Simulation summary

Crystal & Space group & Theory & γ_surf [J/m²] \\
\hline
Th2S3-type titanium(III) oxide(013) & No. 62 & r²SCAN & 1.48 \\